Formula  Symmetry  Case  Method  Remark  Result
TiNb3O6  R-3  C on O's site, site 18f at 0.03 0.21 0.67, in the growth that favours it most  r²SCAN with HSE06 band edges  -  formation energy with Fermi level in mid gap 2.61 eV
monoclinic LiCuCO3  P21/c, no. 14  Zn-for-Li substitution  r²SCAN with HSE06 band edges  -  zero phonon line (electron capture at charge 0) 1.83 eV; relaxation energy (electron capture at charge 0) 1.27 eV; mean phonon energy (electron capture at charge 0) 33 meV; classical barrier to nonradiative capture (electron capture at charge 0) 0.06 eV
β-thallium tellurite  -  native O interstitial  r²SCAN+rVV10 with HSE06 band edges  further charges may be stable  unpaired electrons (charge +2) 0.00; unpaired electrons (charge 0) 0.00; unpaired electrons (charge -1) 1; unpaired electrons (charge -2) 0.00
(112)-oriented tetragonal silver tetrafluoroaurate surface  I4/mcm, no. 140  outermost layer F, subsurface 2 F  DFT (r2SCAN)  -  surface energy 0.31 J/m²
monoclinic RbAg3S2  C2/m, no. 12  H in an interstitial position  hybrid DFT (HSE06)  further charges may be stable  transition level above valence band (+1/-1) 1.07 eV; transition level below conduction band (+1/-1) 0.07 eV
trigonal MnFeGe  P-3m1, no. 164  -  DFT (r2SCAN)  -  magnetic moment 0.56 μB per atom
O1-nickel dioxide  P-3m1, no. 164  Ni vacancy  r²SCAN+rVV10 with HSE06 band edges  further charges may be stable  transition level above valence band (+1/0) 1.37 eV; transition level below conduction band (+1/0) 1.11 eV; transition level above valence band (0/-1) 1.72 eV; transition level below conduction band (0/-1) 0.76 eV; transition level above valence band (-1/-2) 2.18 eV; transition level below conduction band (-1/-2) 0.30 eV
ZrRuP  Pnma  (100) surface, ending in Zr over Ru  DFT (r2SCAN)  -  work function 2.82 eV